SnSi₃CGe₃ (space group Cm, No. 8), +1.5% biaxial strain in the (100) plane, other dimensions held; GFN1-xTB (tight binding); ΔE vs. the undeformed cell: 5.886 meV/atom; mean in-plane normal stress in the tension-positive convention: 2.966 GPa
ordered Ga₀.₇₅Al₀.₂₅N (space group P3m1, No. 156), +1% biaxial strain in the (10-10) plane, other dimensions held; GFN1-xTB (tight binding); ΔE vs. the undeformed cell: 1.864 meV/atom; mean in-plane normal stress in the tension-positive convention: 2.232 GPa
hafnium niobium nitride (Hf₃Nb₅N₈) (space group Fmm2, No. 42), -1.5% biaxial strain in the (001) plane; MACE-MPA-0 (machine-learned potential); ΔE vs. the undeformed cell: 9.622 meV/atom; mean in-plane normal stress in the tension-positive convention: -9.479 GPa
cerium ruthenium silicide (CeRu₂Si₂) (space group I4/mmm, No. 139), -1% biaxial strain in the (001) plane; r2SCAN meta-GGA; ΔE vs. the undeformed cell: 4.017 meV/atom; mean in-plane normal stress in the tension-positive convention: -3.596 GPa
AlIn₂P₂Sb (space group Imm2, No. 44), -2% biaxial strain in the (001) plane; DFT (PBEsol); ΔE vs. the undeformed cell: 6.421 meV/atom; mean in-plane normal stress in the tension-positive convention: -1.864 GPa
WMn₂Sn intermetallic (space group Fm3̄m, No. 225), +3.6% biaxial strain in the (001) plane; PET-MAD-S 1.6 (machine-learned potential); ΔE vs. the undeformed cell: 40.24 meV/atom; mean in-plane normal stress in the tension-positive convention: 13.28 GPa
indium gallium aluminum nitride (In₂GaAl₃N₆) (space group Cm, No. 8), +2.4% uniaxial strain along [100], other dimensions held; DFT (PBEsol); ΔE vs. the undeformed cell: 6.162 meV/atom; uniaxial stress σ (positive in tension): 6.887 GPa
lanthanum bismuth aluminum oxide (LaBiAl₂O₆) (space group I4̄2m, No. 121), +1.2% biaxial strain in the (001) plane; r2SCAN meta-GGA; ΔE vs. the undeformed cell: 2.976 meV/atom; mean in-plane normal stress in the tension-positive convention: 3.854 GPa
ordered Ge₀.₅Si₀.₅O₂ (space group Cmmm, No. 65), +2% biaxial strain in the (001) plane; DFT (PBEsol); ΔE vs. the undeformed cell: 8.390 meV/atom; mean in-plane normal stress in the tension-positive convention: 7.809 GPa
antiperovskite SnCa₃O, +0.75% biaxial strain in the (001) plane; DFT (PBEsol); ΔE vs. the undeformed cell: 0.929 meV/atom; mean in-plane normal stress in the tension-positive convention: 0.932 GPa
Hf2TiVO8 (space group P2), -2.4% uniaxial strain along [010]; MACE-MPA-0 (machine-learned potential); ΔE vs. the undeformed cell: 3.500 meV/atom; uniaxial stress σ (positive in tension): -3.521 GPa
InGaSSe (space group P-3m1), +3.6% biaxial strain in the (0001) plane; PBE+D3(BJ); ΔE vs. the undeformed cell: 17.12 meV/atom; mean in-plane normal stress in the tension-positive convention: 2.901 GPa
ordered Sn₀.₅Si₁.₅GeC (space group Pmm2, No. 25), +1.2% biaxial strain in the (100) plane; PET-MAD-S 1.6 (machine-learned potential) (remark: doubtful: it relaxed to a cell whose proportions differ from the given one's by over 8%); ΔE vs. the undeformed cell: 2.610 meV/atom; mean in-plane normal stress in the tension-positive convention: 2.258 GPa
Hg₆S₂SeTe₃ (space group Cm, No. 8), +2% biaxial strain in the (001) plane, other dimensions held; MACE-MPA-0+D3(BJ) (machine-learned potential); ΔE vs. the undeformed cell: 6.802 meV/atom; mean in-plane normal stress in the tension-positive convention: 1.686 GPa
TiAl (space group P4/nmm), +1% uniaxial strain along [110]; RPBE (remark: doubtful); ΔE vs. the undeformed cell: 0.503 meV/atom
ordered Cd₀.₈Hg₀.₂Te (space group R3m, No. 160), -0.8% biaxial strain in the (0001) plane; PET-OMat-S (machine-learned potential); ΔE vs. the undeformed cell: 0.890 meV/atom; mean in-plane normal stress in the tension-positive convention: -0.508 GPa
Mg₃SbBi (space group P3m1, No. 156), +1.6% biaxial strain in the (0001) plane, other dimensions held; DFT (PBEsol); ΔE vs. the undeformed cell: 4.382 meV/atom; mean in-plane normal stress in the tension-positive convention: 1.581 GPa
Ti₃Sn intermetallic (space group Pm3̄m, No. 221), +0.75% uniaxial strain along [001]; SevenNet-l3i5 (machine-learned potential); ΔE vs. the undeformed cell: 0.122 meV/atom; uniaxial stress σ (positive in tension): 0.292 GPa
NiCoAl (space group F-43m), -1.5% biaxial strain in the (001) plane; EAM (force field); ΔE vs. the undeformed cell: 2.800 meV/atom; mean in-plane normal stress in the tension-positive convention: -2.108 GPa
AlGa₂P₂As (space group P3m1, No. 156), -1% uniaxial strain along [1-100]; MACE-MPA-0 (machine-learned potential); ΔE vs. the undeformed cell: 0.731 meV/atom; uniaxial stress σ (positive in tension): -1.070 GPa
yttrium scandium nitride (YSc₂N₃) (space group P4/mmm, No. 123), -0.75% biaxial strain in the (100) plane; DFT-LDA; ΔE vs. the undeformed cell: 2.151 meV/atom; mean in-plane normal stress in the tension-positive convention: -3.567 GPa
NbRu3O8 (space group Cmmm), -4.5% uniaxial strain along [100]; MACE-MPA-0 (machine-learned potential); ΔE vs. the undeformed cell: 16.16 meV/atom; uniaxial stress σ (positive in tension): -10.76 GPa
zirconium arsenide (ZrAs₂) (space group Pnma, No. 62), +2.25% shear strain between [100] and [010]; PET-MAD-S 1.6 (machine-learned potential); ΔE vs. the undeformed cell: 2.626 meV/atom; shear component of the stress tensor: 1.942 GPa
stishovite (SiO2) (space group P42/mnm), +1.5% uniaxial strain along [110]; DFT (PBEsol); ΔE vs. the undeformed cell: 2.751 meV/atom; uniaxial stress σ (positive in tension): 7.920 GPa
BiSbSTe₂ (space group Cm, No. 8), +1.6% biaxial strain in the (100) plane, other dimensions held; PBE+D3(BJ); ΔE vs. the undeformed cell: 4.604 meV/atom; mean in-plane normal stress in the tension-positive convention: 1.525 GPa
B2 InPd, -3% uniaxial strain along [110], other dimensions held; MACE-MPA-0 (machine-learned potential); ΔE vs. the undeformed cell: 8.560 meV/atom; uniaxial stress σ (positive in tension): -5.447 GPa
W2MoSi6 (space group C222), -0.5% biaxial strain in the (001) plane; DFT-LDA (remark: doubtful: it includes the strain energy of another functional's geometry); ΔE vs. the undeformed cell: -0.914 meV/atom
wurtzite MgO, -2% biaxial strain in the (10-10) plane; DFT (PBE); ΔE vs. the undeformed cell: 5.053 meV/atom; mean in-plane normal stress in the tension-positive convention: -3.145 GPa
ScAl2GaO6 (space group R3), +1.12% shear strain between [1-100] and [0001]; MACE-MPA-0 (machine-learned potential); ΔE vs. the undeformed cell: 0.345 meV/atom; shear component of the stress tensor: 1.009 GPa
Ge8Si7C (space group Cm), -0.8% uniaxial strain along [001]; PET-OMat-S (machine-learned potential); ΔE vs. the undeformed cell: 0.601 meV/atom; uniaxial stress σ (positive in tension): -1.139 GPa
AlIn₂As₂Sb (space group Imm2, No. 44), +2.25% shear strain between [010] and [001]; PET-OMAD-S (machine-learned potential); ΔE vs. the undeformed cell: 1.498 meV/atom; shear component of the stress tensor: 0.744 GPa
ordered Ge₂.₅Si₀.₅N₄ (space group Pm, No. 6), +2.25% uniaxial strain along [010], other dimensions held; DFT (PBE) (remark: doubtful); ΔE vs. the undeformed cell: 7.383 meV/atom